{"compound": "VMo3S3Se5", "space_group": "P3m1", "system": "Te substitutional on Se (site 4 of 5), site fraction 1/15", "method": "HSE06+D3(BJ)", "remark": "doubtful: it includes the strain energy of another functional's geometry", "substitutional energy [eV]": 0.83}
{"compound": "HgSn2Pb3Te6", "space_group": "Pm", "system": "Al substitutional on Pb (site 2 of 3), site fraction 1/6", "method": "DFT-PBEsol", "substitutional energy [eV]": 0.21}
{"compound": "Zn2Ni4Y2La", "space_group": "C2/m", "system": "Sc substitutional on Y, site fraction 1/8", "method": "MACE-MPA-0 (machine-learned potential)", "substitutional energy [eV]": 0.08}
{"compound": "titanium(IV) selenide", "system": "S substitutional on Se in a sheet, site fraction 1/24", "method": "DFT-PBEsol", "substitutional energy [eV]": -0.37}
{"compound": "AlB2-type hafnium diboride", "space_group": "P6/mmm", "system": "Zr substitutional on Hf, site fraction 1/8", "method": "SevenNet-l3i5 (machine-learned potential)", "substitutional energy [eV]": 0.06}
{"compound": "Y3Al4Ge2", "space_group": "P31m", "system": "Sb substituting for Ge, 1 in 6", "method": "DFT-PBEsol", "substitutional energy [eV]": 0.33}
{"compound": "Sr5Ge3", "space_group": "I4/mcm", "system": "Ga substitutional on Ge (8-fold site), site fraction 1/12", "method": "rev-vdW-DF2", "remark": "doubtful: it includes the strain energy of another functional's geometry", "substitutional energy [eV]": 0.79}
{"compound": "Au5Ta", "space_group": "Amm2", "system": "Mo substitutional on Ta, site fraction 1/6", "method": "PET-OMat-S (machine-learned potential)", "substitutional energy [eV]": 0.79}
{"compound": "IrY2Si", "space_group": "C2", "system": "Pt substitutional on Ir, site fraction 1/7", "method": "DFT-HSE06", "substitutional energy [eV]": -0.65}
{"compound": "Sc2GaAl2N5", "space_group": "R3m", "system": "Cd substituting for Al (site 2 of 2), 1 in 8", "method": "DFT-r2SCAN", "substitutional energy [eV]": 6.00}
{"compound": "6R-TaSe2", "space_group": "R3m", "system": "I substituting for Se (site 3 of 4), 1 in 16", "method": "DFT (LDA)", "remark": "doubtful: it includes the strain energy of another functional's geometry", "substitutional energy [eV]": -0.14}
{"compound": "Cd2MgSTe2", "space_group": "P3m1", "system": "vanadium substitutional on Cd (next to 3 S and 1 Te), site fraction 1/8", "method": "DFT-PBEsol", "substitutional energy [eV]": 1.25}